Computed values

Formula	Case	Method	Remark	Result
the reaction CH3CH(CH3)NC(CH3)O* + O* → CH3CH(CH2)NC(CH3)O* + OH* on Co(0001)	-	harmonic transition-state theory on RPBE//rev-vdW-DF2	-	common logarithm of the rate constant of the forward reaction in s⁻¹ per site, at 200 °C and unit coverages -3.7; common logarithm of the rate constant of the forward reaction in s⁻¹ per site, at 300 °C and unit coverages -0.8; common logarithm of the rate constant of the forward reaction in s⁻¹ per site, at 400 °C and unit coverages 1.2; log10(k_rev/s⁻¹) at 300 °C, per site at unit coverages 4.2
Al2O3 on the In-terminated InAs(001) surface	O atom (bonded to 2 Al at 1.73 to 1.77 Å and 1 In at 2.35 Å; 1.3 Å into the amorphous Al2O3 from the interface) in a stack	PBEsol ΔSCF on HSE06 geometries	atoms' shifts narrowly missed their lab check; one small model of the interface	O 1s chemical shift from the average binding energy in the bulk-like region of the amorphous Al2O3 -0.32 eV; initial-state shift ΔE_B of the O 1s level relative to its mean in the interior of the amorphous Al2O3 0.30 eV; final-state part of the O 1s CLS (vs. a-Al2O3 interior mean) -0.62 eV
isolated Mo adatom on Mo(100)	-	PBEsol	the same calculation in r2SCAN+rVV10 missed its lab check on barriers; probably depends on the cell's size	ΔE_hop, easy direction 1.992 eV; adatom–surface atom exchange barrier, E_ex 1.539 eV
V_O+H+F near the interface of amorphous SiO2 on amorphous InGaZnO4	in the amorphous SiO2, 5.6 Å away from interface 1	HSE06	one site in one model; not checked against measurements	reaction energy for passivation with H2 and F2 molecules as sources and sinks of atoms (negative if exothermic), E_F at mid-gap of amorphous InGaZnO4 -4.88 eV; passivation reaction energy (negative if exothermic) from HF (Fermi level at mid-gap of amorphous InGaZnO4) -1.98 eV